First-principles data

[PBEsol on HSE06 geometries] β-Si3N4, Zn at the Si position, charge -1, spin 1/2, about Cs symmetry, nucleus: Si with 4 N at 1.73 to 1.74 Å, 3.34 Å from the atom with the most spin, mean of 2 alike (remark: the isotropic part lacks core polarization): isotropic hyperfine constant a(²⁹Si) = 3.00 MHz, ²⁹Si anisotropic HFCC A_aniso (A∥ = A_iso + 2A_aniso) = -0.50 MHz
[r²SCAN+rVV10] a shorted capacitor of wurtzite Al0.67Sc0.33N (0001) between Rh-ended RhAl(001) electrodes, 8 cation planes thick, ordered alloy with zigzag chains of the rarer cation, CsCl-type RhAl strained to fit the film, abrupt single-domain model, planes counted from the interface that the polarization points away from (remark: not checked against measurements; the electrode is strained by up to 5.3%): Bader charge averaged over the cations in cation plane 1 = 2.21 e, Bader charge averaged over the cations in cation plane 2 = 2.22 e, Bader charge averaged over the cations in cation plane 3 = 2.23 e, Bader charge averaged over the cations in cation plane 4 = 2.22 e, Bader charge averaged over the cations in cation plane 5 = 2.23 e, Bader charge averaged over the cations in cation plane 6 = 2.22 e
[r²SCAN] extra Si atom adsorbed on the terminating Si/Ta layer of CuAl2-type Ta2Si(101), ideal cut, lowest-energy termination (remark: not checked against measurements; this ideal face wouldn't be stable in equilibrium; the path runs obliquely to this direction): hTST prefactor for jumps across [-1-11] = 84 THz, imaginary frequency at the top of the migration barrier across [-1-11], given as a positive number = 2.4 THz
[detailed balance with unit sticking on rev-vdW-DF2] SiH2I2 adsorbed on Mo(111) (remark: this method missed its lab check on binding energies; some starts fell apart, so it may be short-lived): log10 of the rate constant for desorption in s⁻¹ at 200 °C = 3.0, log10 of the rate constant for desorption in s⁻¹ at 300 °C = 5.2, log10 of the rate constant for desorption in s⁻¹ at 400 °C = 6.8